DFT results

Crystal  System  Theory  Lower bound on the transition state's imaginary frequency [cm-1]
clean Co(0001)  reaction Ru(acac)2(CO)2 → Ru(acac)(CO)2* + acac* (Ru(acac)2(CO)2 = bis(acetylacetonato)dicarbonylruthenium), 1.47 nm² surface unit cell  r2SCAN+rVV10  90